Simulation summary

HSE06 run on Zr2PtGa2 in P4/mbm, No. 127, neutral antisite Zr on the Ga sublattice, 30-atom supercell finished: density of states within about 0.4 eV of the Fermi energy = 0.343 states/eV per atom
r2SCAN+SOC run on V6W5Mo in C2/m, No. 12, Ta at the W position (site 2 of 3), substituted fraction x = 1/10 finished: density of states within about 0.4 eV of the Fermi energy = 0.942 states/eV per atom